Computed values

Q: What does LAK on r²SCAN geometries give for an O atom (bonded to 2 Ga and 1 Zn at 1.93 to 1.97 Å) in amorphous InGaZnO4 (defect-free, quenched sample 4) (remark: such values missed their lab check; a learned potential made the glass)?
A: The ¹⁷O quadrupolar coupling constant C_Q is 5.04 MHz.